2×1-reconstructed silicon (100) surface with each dimer capped by one OH and one H, every OH at the same end along the row, reaction O-H* + ZrCp(NMe2)3 → O-Zr(C5H5)(NMe2)2* + HNMe2 (first ligand exchange), 1.18 nm² supercell
functional: r²SCAN+rVV10
zero-point correction to the adsorption energy before reaction: 0.02 eV
zero-point correction to the reaction energy (from the separated reactants to the separated products): 0.05 eV

Ge(100)-(2×1), with one F on each dimer atom, etch step (*Ge)GeF3 + HCl(g) → *GeH + GeClF3(g) (HCl breaking the last Ge-Ge back bond; once the site has reacted with 2 F2), 1.28 nm² cell
functional: r²SCAN+rVV10
zero-point correction to the adsorption energy before reaction: 0.05 eV

amorphous SiO2 with 4.1 OH per nm², etch step (*O)SiF3 + H(g) → *OH + SiF3(g) (H• breaking the last Si-O back bond, from the O side; once the site has reacted with 2 HF), at a site with one Si that starts bonded to F at 1.56, F at 1.57, F at 1.57 and O at 1.60 Å, whose 1.60 Å bond breaks, 1.45 nm² cell
functional: r²SCAN+rVV10
remark: one patch of a glass that a learned potential made; one site of one small amorphous model; the surface is metastable, as it has a lower form
zero-point correction to the adsorption energy before reaction: 0.04 eV
zero-point correction to the reaction energy (from the separated reactants to the separated products): 0.21 eV

β-phase Ga2O3(010) surface after hydroxylation, with areal densities of 5.8 nm⁻² for terminal OH and 5.8 nm⁻² for bridging OH, reaction O-Ga(NMe2)2* + H2O → O-Ga(NMe2)(OH)* + HNMe2 (co-reactant's ligand exchange; following O-H* + Ga(NMe2)3 → O-Ga(NMe2)2* + HNMe2; the grafted Ga is bonded to one O and one OH of the surface), 1.37 nm² surface cell
functional: r²SCAN+rVV10
zero-point correction to the adsorption energy before reaction: 0.12 eV